When In$_6$SCl$_4$ (space group #128) is calculated with r²SCAN+rVV10, the net magnetic moment is 0.00 μB/atom. When NaGaB2O5 (space group Cc) is calculated with DFT (r2SCAN), the net magnetic moment is 0.00 μB/atom. We ran DD-r²SCANH with spin-orbit coupling on potassium hexafluoroantimonate(V) (KSbF$_6$) (space group #132) and found that its calculated band gap is 12.30 eV. When Na$_5$Mn$_{24}$O$_{48}$ (space group #83) is calculated with DFT (r2SCAN), the calculated band gap is 0.00 eV. When PbNi$_3$O$_6$ (space group #63) is calculated with PET-OMat, harmonic (on a structure that the potential relaxed and DFT didn't), the lowest optical phonon at Γ (negative if imaginary) by a learned potential is 54 cm⁻¹, the highest phonon at Γ without the LO shift by a learned potential is 550 cm⁻¹, the lowest phonon among the waves that double the cell (negative if imaginary) by a learned potential is 34 cm⁻¹, the most imaginary phonon (negative, or 0 if there is none) by a learned potential is 0 cm⁻¹, the top of the phonon spectrum by a learned potential is 559 cm⁻¹ and the mean phonon frequency by a learned potential is 308 cm⁻¹. We ran hybrid DFT (HSE06) on BiAu$_3$Br$_6$ (space group #148) and found that its calculated least direct gap is 3.34 eV. We ran DFT (r2SCAN) on Ti$_2$Fe$_2$NiSi (space group #40) and found that its density is 6.36 g/cm³, its cohesive energy is 5.14 eV/atom and its states at Fermi level is 0.929 per eV per atom. When Cu2CdSiS4 (space group Pmn21) is calculated with DFT (r2SCAN), the net magnetic moment is 0.00 μB/atom. When MoTeS (space group #119) is calculated with r²SCAN+D4, the net magnetic moment is 0.00 μB/atom. We ran r²SCAN+rVV10 on s-triazine (C$_3$H$_3$N$_3$) (space group #167) and found that its formation energy is 0.08 eV/atom. We ran hybrid DFT (HSE06) on Bi$_2$Be$_2$O$_5$ (space group #15) and found that its calculated least direct gap is 3.81 eV, its density is 8.12 g/cm³ and its energy above competing phases is 112 meV/atom. We ran DFT (r2SCAN) on CaFeVO5 (space group C2/c) and found that its density is 3.85 g/cm³ and its cohesive energy is 5.77 eV/atom.